First-principles data

SiMe3Cl adsorbed on fluorinated bixbyite In2O3(111), with 10.1 F per nm² (coverage 0.56 per nm², intact) was studied in r2SCAN+rVV10 (remark: one of several forms of this termination; at best metastable, as a reacted form is lower in r2SCAN+rVV10), where its min. d(Cl–In), adsorbate Cl to surface In equals 2.68 Å, its largest change in silicon-chlorine bond length on adsorption equals 0.074 Å and its largest change in silicon-carbon bond length on adsorption equals -0.013 Å.